DFT results

Formula  Space group  Case  Method  Remark  Result
Ta2SnSe4(100)  Imm2  3.4 Å thick film  r²SCAN  doubtful  electronic density of states near the Fermi level (within about 0.2 eV) 0.479 states/eV per atom
PtPd3(11-20)  P-6m2  6.8 Å thick film  GGA-PBEsol  -  electronic density of states near the Fermi level (within about 0.2 eV) 1.972 states/eV per atom
Sc3Zn2Ga  P-3m1  (11-20) surface, 9.3 Å film  HSE12s  -  electronic density of states near the Fermi level (within about 0.2 eV) 0.769 states/eV per atom
delta′-Ti2N(101)  -  11.2 Å thick film  GGA-PBEsol  -  electronic density of states near the Fermi level (within about 0.2 eV) 0.785 states/eV per atom
Sc2SbSe(100)  Pnma  6.8 Å thick film  HSE  -  electronic density of states near the Fermi level (within about 0.2 eV) 0.548 states/eV per atom
Au5Ag(010)  Cmmm  12.4 Å thick film  SOGGA  -  electronic density of states near the Fermi level (within about 0.2 eV) 0.327 states/eV per atom
Fe  Fm-3m  (111) surface, 9.8 Å film  GGA-PBEsol  doubtful  electronic density of states near the Fermi level (within about 0.2 eV) 1.603 states/eV per atom; DOS spin polarization near EF 14.41 %; maximum site-projected spin moment 1.231 Bohr magnetons
LaMnRuP2(100)  I-4m2  6.0 Å thick film  GGA-PBEsol  doubtful  electronic density of states near the Fermi level (within about 0.2 eV) 0.723 states/eV per atom; DOS spin polarization near EF -16.12 %; maximum site-projected spin moment 2.303 Bohr magnetons
CrIr5(110)  Amm2  5.7 Å thick film  GGA-PBEsol  doubtful  electronic density of states near the Fermi level (within about 0.2 eV) 1.086 states/eV per atom; DOS spin polarization near EF -0.10 %; maximum site-projected spin moment 1.777 Bohr magnetons
Pd3S2  R32  (10-11) surface, 4.4 Å film  TM  -  electronic density of states near the Fermi level (within about 0.2 eV) 0.501 states/eV per atom
Zr5TaZn4  P4/mmm  (110) surface, 7.1 Å film  HSE  -  electronic density of states near the Fermi level (within about 0.2 eV) 0.833 states/eV per atom
CuTiGe  P63mc  -  r²SCAN  -  electronic density of states near the Fermi level (within about 0.2 eV) 0.429 states/eV per atom